Sc2HfRu2 (Cmmm) by r2SCAN meta-GGA → Sc-3d N(EF) per eV per Sc atom 0.50, Hf-5d N(EF) per eV per Hf atom 0.15, Ru-4d N(EF) per eV per Ru atom 0.17
CaSe8Sr3Y3 (R-3m, No. 166) by r²SCAN+rVV10 → Sr-4d N(EF) per eV per Sr atom 0.32, Ca-3d N(EF) per eV per Ca atom 0.063, Y-4d N(EF) per eV per Y atom 0.62, Se-4p N(EF) per eV per Se atom 0.024
Ca5Ni2As (I4/mcm) by r2SCAN meta-GGA → As quadrupolar coupling constant CQ (absolute value) 24.1 MHz, highest ν_NQR(As) 12.1 MHz
GeLaPd2Si (I4mm, No. 107) by r2SCAN meta-GGA → width of the hyperbolic frequency range 0.00 eV, mean imaginary dielectric constant ε₂ due to interband transitions at wavelengths of 800 to 2500 nm 25